Calculated properties

dielectric-dependent range-separated hybrid r2SCAN run on adatom of Se on the S face of free-standing Janus 2H-MoSSe monolayer finished: stable charge state at midgap Fermi level = 0.00 e, q_max (stable charge states) = 1 e, stable charge state, min. = 0.00 e
DFT (r2SCAN) run on amorphous mixed oxide of indium, gallium and zinc in the atomic proportions 3:1:1, O atom (bonded to 2 In and 2 Ga at 1.91 to 2.19 Å), non-defective cell, melt-quench realization 1 (remark: such values missed their lab check; a learned potential made the glass) finished: ¹⁷O quadrupolar coupling constant C_Q = -2.25 MHz, EFG tensor asymmetry = 0.57
RPBE//rev-vdW-DF2 run on H transfer from adsorbed CH3NCH2 to the Ni/Si-terminated NiSi(010) surface (unit cell with b < a < c) to give CH3NCH* and H* finished: transition-state energy relative to the adsorbed reactant = 0.96 eV, ETS relative to the gas-phase reactant = -0.54 eV
HSE06 on r2SCAN geometries run on amorphous In-Ga mixed oxide with a molar In-to-Ga ratio of 1:1, In atom (neighbours O at 2.11, 2.12, 2.15, 2.16, 2.21 and 2.43 Å; nearest metal Ga at 2.94 Å; 4.99 Å from the defect) at an O vacancy (charge +1; the missing O was bonded to 1 In and 2 Ga; nearest metals Ga at 1.7 Å, In at 1.9 Å, Ga at 2.6 Å, Ga at 3.3 Å and In at 3.4 Å) (remark: not checked against measurements; a learned potential made the glass; this method's Ga and In couplings were 30 to 70% too small in two measured radicals; the isotropic part lacks core polarization; this form is never the stable one in HSE06) finished: isotropic hyperfine interaction with the indium-115 nucleus = 43.5 MHz, ¹¹⁵In hyperfine coupling tensor principal component (smallest in magnitude) = 41.7 MHz, ¹¹⁵In A-tensor principal value (middle by absolute value) = 41.9 MHz, principal ¹¹⁵In hyperfine coupling constant of greatest magnitude = 47.0 MHz
PBEsol on HSE06 geometries run on diamond cubic Si, substitutional magnesium, charge -1, spin 1/2, about C3v symmetry, nucleus: Si with 4 Si at 2.35 to 2.36 Å, 5.77 Å from the atom with the most spin, mean of 3 alike finished: integrated spin magnetization in the atom's Voronoi volume = 0.015 electrons
HSE06 (relaxed in HSE06) run on interstitial F in amorphous In-Ga-Zn oxide (In:Ga:Zn = 2:1:3), mean over sites, Fermi level at the conduction band minimum, against ½F2 (remark: a learned potential made the glass; not checked against measurements) finished: formation energy in charge state -1 = -2.97 eV
r2SCAN-D4//ωB97X-D3(BJ) run on gaseous MoCp2Br, name: bromobis(cyclopentadienyl)molybdenum (remark: not checked against measurements) finished: IP_vert = 6.23 eV, vertical first electron affinity = 0.74 eV, adiabatic electron affinity (AEA) = 1.12 eV, negative-ion vertical detachment energy = 1.36 eV
HSE06 on r2SCAN geometries run on amorphous mixed oxide of indium, gallium and zinc in the atomic proportions 4:1:1, O atom (neighbours Ga at 1.82 Å (which has 4 O), Ga at 1.87 Å (4 O), Zn at 2.05 Å (4 O); 3.23 Å from the defect) at an O vacancy holding one H (charge +1; as H on metal; the missing O was bonded to 1 In and 2 Ga; nearest metals Ga at 1.8 Å, In at 2.3 Å, Ga at 2.7 Å, In at 3.6 Å and In at 3.6 Å) (remark: such values missed their lab check; a learned potential made the glass) finished: ¹⁷O quadrupolar coupling constant C_Q = 5.44 MHz, EFG tensor asymmetry = 0.46
HSE06 ΔSCF on r2SCAN geometries run on amorphous Ga-Zn mixed oxide with a molar Ga-to-Zn ratio of 1:5, Ga atom (with a share of the trapped electrons; neighbours O at 1.81, 1.87 and 1.90 Å; nearest metal Zn at 2.40 Å; 4.15 Å from the defect) at interstitial H (charge -1; as a hydroxyl; nearest metals Zn at 2.2 Å, Ga at 2.3 Å, Zn at 2.5 Å, Zn at 2.6 Å and Zn at 2.7 Å) (remark: not checked against measurements; a learned potential made the glass; metals trap two of the electrons, and in HSE06 such forms are almost never as stable as charge +1; includes a lasting rearrangement of the glass; without the cell's charged background, about 0.2 eV higher per unit of positive charge) finished: ΔEB(Ga 2p) with respect to the pristine-film Ga average = -1.09 eV
DFT (LDA) run on rutile TiO2 with 2 Al for Ti and 1 O vacancy in 24 formula units, lowest arrangement found, stress-free, space group Amm2, the ideal rutile cell's axes a ≤ b (remark: not checked against measurements) finished: lattice constant a = 4.540 Å, lattice parameter b = 4.540 Å, c-axis lattice constant = 2.919 Å, unit-cell volume per formula unit (V/Z) = 30.07 Å3, maximum deviation from 90° of the angles between lattice vectors = 0.6 deg
transition-state theory on HSE06-D3(BJ)//r2SCAN+rVV10 run on clean GaN(000-1) 2x2, Ga adatom model, reaction N2H4(g) → N2H3* + H* (dissociative adsorption; N2H3 goes to the Ga adatom and H to the N rest atom) at an adatom and the nearest rest atom (bare Ga and bare N), surface cell area 1.05 nm² (remark: r2SCAN+rVV10 missed its lab check on barriers) finished: log k (base 10, s⁻¹) referenced to the adsorbed state, T = 700 °C = 11.1, log k (base 10, s⁻¹) referenced to the adsorbed state, T = 900 °C = 11.4, log k (base 10, s⁻¹) referenced to the adsorbed state, T = 1100 °C = 11.7
r2SCAN+rVV10 on rescaled rev-vdW-DF2 geometries run on TiSi2(111) (Strukturbericht C54, Si termination) with Ge on one top-plane Si site, c > b > a cell setting (remark: the same calculation in rev-vdW-DF2 missed its lab check on pure metals; the clean surface is partly reconstructed) finished: substitution energy E_sub (Ge on the Si site, elemental solid reference states) = -0.23 eV, ΔE_seg (this site minus the equivalent site at 4.4 Å depth) = -0.51 eV
DFT (r2SCAN) run on amorphous mixed oxide of indium, gallium and zinc in the atomic proportions 5:1:6, In atom (bonded to 6 O; 2.66 Å from the defect) at an O vacancy holding one H (charge -1; as H on metal; the missing O was bonded to 2 In and 2 Zn; nearest metals Zn at 1.8 Å, In at 2.0 Å, Zn at 2.3 Å, In at 2.7 Å and In at 3.7 Å) (remark: not checked against measurements; a learned potential made the glass; it may ionize in a larger cell; metals trap two of the electrons, and in HSE06 such forms are almost never as stable as charge +1; without the cell's charged background, about 0.2 eV higher per unit of positive charge; with the core hole its sign may differ) finished: initial-state contribution to the In 1s binding energy shift from the average over In atoms in the defect-free film = 0.03 eV, ΔEB(In 1s, initial state) with respect to the same site in the defect-free cell = -0.01 eV
r2SCAN+rVV10 run on bare (-111) surface of monoclinic HfO2, O atom (in C5HF6O2; bonded to C, and to Hf of the surface; one of 2 alike) of reacted hexafluoroacetylacetone (enol) (split into C5HF6O2 (on Hf) and H (on O)), surface coverage 0.76 nm⁻² (remark: other products may be lower) finished: O-C bond distance = 1.24 Å, O–Hf bond length to the surface = 2.20 Å, height z (z = 0 at the top heavy atom of the adsorbate-free surface) = 1.3 Å
r2SCAN + Boltzmann transport with a constant mean free path run on LiPd in P-6m2, hexagonal, structure optimized with r2SCAN (remark: this method missed its lab check; so anisotropic that a polycrystal's value can lie far from the mean) finished: apparent carrier concentration from the magnitude of the mean Hall coefficient at 295 K = 3.59 ×10²² cm⁻³, Hall-effect mobility at 295 K per nm of carrier mean free path = 1.46 cm²/(V s)
rev-vdW-DF2 run on CH3CH_ad → CH3C_ad + H_ad on IrSi (011) (Si-terminated, axes b < a < c) (remark: this method missed its lab check) finished: transition-state energy relative to the adsorbed reactant = 1.13 eV